DFT results

r²SCAN gives an O atom (bonded to 1 Ga and 3 Zn; 3.97 Å from the defect) at an O vacancy (charge 0; the missing O was bonded to 1 Ga and 3 Zn; nearest metals Zn at 1.4 Å, Ga at 1.7 Å, Zn at 1.9 Å, Zn at 2.4 Å and Zn at 3.4 Å) in amorphous Ga-Zn oxide (Ga:Zn = 1:2) (remark: such values missed their lab check; a learned potential made the glass) a C_Q(¹⁷O) of 2.76 MHz and an electric field gradient asymmetry parameter of 0.86.

rev-vdW-DF2 predicts that an ordered monolayer of the carboxylic acid C7H5F9O2 (R-COOH → RCOO* + ½ H2, R = 1H,1H,2H,2H-perfluorohexyl) on bare RuAl(110) (3.19 molecules per nm², 2 per cell) (remark: r2SCAN+rVV10's magnetism here may be an artefact) has a number of gauche defects in the tails of 0 per cell, a mean number of surface anchoring bonds of 2 per molecule and an average O–Ru bond length (molecule–surface) of 2.11 Å.

BEEF-vdW on rescaled rev-vdW-DF2 geometries gives P out-diffusion at the Ni/Si-terminated NiSi(111) surface (axes b < a < c, 1.3 P atoms/nm², from its most stable site up to 2.15 Å deep to that on the surface) (remark: not checked against measurements; metastable, as a structure with a displaced host atom lies over 1 eV lower; the saddle leads to a state with a displaced host atom; not the effective barrier, as the route passes a lower minimum that would trap the atom) a saddle-point energy relative to the initial site, ZPE not included of 0.03 eV.

r²SCAN predicts that osmium (No. 194) (fully relaxed (0001)[1-100] shear deformation) has a stiffness of the softest long-wavelength acoustic mode at a shear strain of 12.2% of 16.5 GPa.

TASK on r2SCAN geometries predicts that 4H-SiC (P63mc) with Pb on 2.78% of the C sites (1.3×10²¹ cm⁻³) (periodic array of neutral dopants, site beside 4 Si (hexagonal), at the undoped r2SCAN lattice, site symmetry 3m, no spin-orbit coupling) (remark: not checked against measurements; another form is close in energy, and other methods may prefer it) has a calculated band center of the lowest impurity band in the band gap, measured from the valence band maximum of 0.79 eV, a calculated bottom of the lowest-lying impurity band within the bandgap, relative to the VBM of 0.57 eV, a calculated upper edge of the lowest impurity band in the forbidden gap relative to the valence-band top of 0.86 eV, a filling of the lowest impurity band in the gap of 100 %, a localization on Pb of the lowest impurity band in the gap of 34 % and a Pb-neighbor share of the lowest in-gap impurity band of 22 %.

LAK on r2SCAN geometries gives a Zn atom (bonded to 5 O at 1.95 to 2.33 Å) in In-Ga-Zn oxide (amorphous, 1:3:2 metal atomic ratio) (quenched sample no. 6, free of defects) (remark: such values missed their lab check; a learned potential made the glass) a ⁶⁷Zn quadrupole coupling C_Q (eQV_zz/h) of 21.6 MHz.

r²SCAN predicts that ZnO:Re (P63mc, [Re] = 1.2×10²¹ cm⁻³, 2.78% of Zn sites) (periodic array of neutral dopants, undoped r2SCAN lattice, site symmetry 1, no SOC) (remark: not checked against measurements; another form is close in energy, and other methods may prefer it) has a mean energy of the majority-spin Re d level in the conduction band above the valence band edge of 3.17 eV, a bottom edge of the Re d level (majority spin) in the CB relative to the VBM of 3.05 eV, an upper band edge of the majority-channel Re d states in the conduction band relative to the VBM of 3.30 eV, a majority-channel occupation of the conduction-band Re d level of 0.0 % and a Re contribution to the Re d level in the conduction band, majority-spin channel of 54 %.

rev-vdW-DF2 predicts that an ordered monolayer of the amine C10H6F17N (R-NH2 → RNH2*, R = 1H,1H,2H,2H-perfluorodecyl) on clean α-Al<sub>2</sub>O<sub>3</sub>(1-102) surface (packing density 2.05 molecules/nm², 1 per supercell) (remark: this kind of calculation missed its lab check) has a film thickness from the topmost atom of the uncoated substrate to the topmost atom of the monolayer, ignoring hydrogen of 9.4 Å.

BEEF-vdW on rescaled rev-vdW-DF2 geometries predicts that Si-terminated NiSi<sub>2</sub>(111) with subsurface interstitial N (weakest-bound N at 5.9 atoms/nm² (3/cell), most stable subsurface site at depth ≤ 2.58 Å, others still adsorbed) (remark: the same calculation in rev-vdW-DF2 missed its lab check on pure metals; the layer reconstructs the surface, and other reconstructions may be lower) has an E − E(N on surface) of 0.14 eV.

r2SCAN molecular dynamics gives the recoil ejection of SiF from the surface of α-cristobalite SiO2(101) with 4.9 single silanols per nm², then modified (added HF: 0.6 per nm²) (kick along the outward normal to the group SiF as a whole, which has 3 Si-O bonds to the surface and whose Si lies 3.13 Å below the highest atom, 1.63 nm² cell at 0 K, one trajectory after a recoil of 27.94 eV) a magnetization integrated over the atomic spheres of the SiF at 52.11 fs of 0.01 μB, a magnetization integrated over the atomic spheres of the SiF at 64.11 fs of 0.04 μB, a magnetization integrated over the atomic spheres of the SiF at 79.04 fs of 0.04 μB, a magnetization integrated over the atomic spheres of the SiF at 93.93 fs of 0.16 μB and a magnetization integrated over the atomic spheres of the SiF at 111.93 fs of 0.21 μB.

r²SCAN predicts that a Hg dopant on a Mg site in periclase (magnesium oxide) (total magnetic moment 0 μB for q = 0 and 1 μB for q = -1) has a configuration coordinate displacement ΔQ for the 0/-1 transition of 1.19 amu^½ Å and a maximum atomic displacement between charge states 0 and -1 of 0.09 Å.

TASK on r2SCAN geometries gives Nb-doped InGaZnO<sub>4</sub> (R3m, 6.25% of In sites, 7.7×10²⁰ cm⁻³) (Ga and Zn each in their own layers, supercell of neutral dopants, lattice constants from undoped r2SCAN, 3m dopant site, SOC not included) (remark: the same calculation in HSE06 missed its lab check; another form is close in energy, and other methods may prefer it; the band is ill-defined, so it's taken as rigid; dopant states pin the Fermi level, so the carrier count is an estimate) an E<sub>F</sub> − E<sub>V</sub> of 3.534 eV and an upward shift of the absorption onset energy of 0.867 eV.